Formula & Space group & System & Functional & Remark & Result \\
\hline
cyclo[CCHCH(O)CHCHCH]* + O* → cyclo[CCCH(O)CHCHCH]* + OH* on Ru(10-15) & - & - & optB88-vdW//rev-vdW-DF2 & not checked against measurements & reaction energy (each species adsorbed separately) 0.01 eV \\
monoclinic HfO2 & P2_1/c & W_i, charge -3, spin 1/2, about C1 symmetry, nucleus: O with 4 Hf at 2.11 to 2.26 Å, 3.64 Å from the atom with the most spin & HSE06 hybrid DFT & this charge is never the stable one & isotropic ¹⁷O hyperfine coupling a -10.3 MHz; axial ¹⁷O hyperfine coupling b (A∥ = a + 2b) -2.75 MHz; quadrupole coupling eQVzz/h of ¹⁷O -1.04 MHz; field-gradient asymmetry η 0.32; net spin on the atom (in its Voronoi cell) 0.046 electrons; net s spin on the atom (in its PAW sphere) 0.001 electrons \\
glassy InGaZnO4 & - & O atom (bonded to 2 In, 1 Ga and 1 Zn; 3.29 Å from the defect) at an O vacancy (charge 0; the missing O was bonded to 1 In and 3 Zn; nearest metals Zn at 1.7 Å, Zn at 1.9 Å, In at 2.0 Å, Zn at 2.5 Å and Ga at 3.5 Å) & HSE06 on r²SCAN geometries & such values missed their lab check; a learned potential made the glass; it may ionize in a larger cell & quadrupole coupling C_Q of ¹⁷O 1.52 MHz \\
first intermediate species in the splitting of the Si–Ge linkage of SiH2(GeH3)–GeH3 (a molecular cluster model of SiGe) by HF attack in water & - & 3 further explicit waters, etchant at 1 mol/L, associative path; at this point: adduct & ωB97M-V/SMD//B3LYP-D4 & - & Si-Ge Wiberg bond order (bond to the leaving group) 0.95; intrinsic atomic orbital charge on the central Si 0.60 e; intrinsic atomic orbital charge on the leaving Ge 0.16 e; Si-F Wiberg bond order (new bond) 0.30 \\